Calculated properties

substitutional magnesium at the Hf site in the 180° polarization domain wall lying on (100) in Pca2_1 HfO$_{2}$, tetragonal order retained and polar layers in registry across the DW, defect charge -2, site (0, 0, 0) of the nonpolar reference cell, 1 defect/51 Å² of DW | r²SCAN on r²SCAN+rVV10 geometries (remark: not checked against measurements; the fixed cell favours places midway through a step; uncorrected for its images' field, which can attract the wall) | defect–domain-wall binding energy (positive = attractive): 0.014 eV
substitutional titanium at the Hf site in the 180° polarization domain wall lying on (010) in Pca2_1 Hf$_{0.5}$Zr$_{0.5}$O$_{2}$, defect in charge state 0 at (0, 0, 0) of the nonpolar parent phase's cell, one per 53 Å² of wall, cations ordered in alternate (001) layers, tetragonal pattern conserved, polar layers in registry | LDA on r²SCAN+rVV10 geometries (remark: not checked against measurements) | defect–domain-wall binding energy (positive = attractive): 0.142 eV | magnitude of the energy change of the defect from one domain to the other: 0.001 eV
N in place of O at the head-to-tail 90° domain wall on (101) in tetragonal PbTiO3, charge -1, defect at (0.5, 0.5, 0) of the non-polar parent's cell, one defect per 89 Å² of wall | LDA on r²SCAN+rVV10 geometries (remark: not checked against measurements; the periodic cell distorts the wall's potential step; uncorrected for its images' field, which can attract the wall) | defect–domain-wall binding energy (positive = attractive): -0.003 eV | magnitude of the energy change of the defect from one domain to the other: 0.065 eV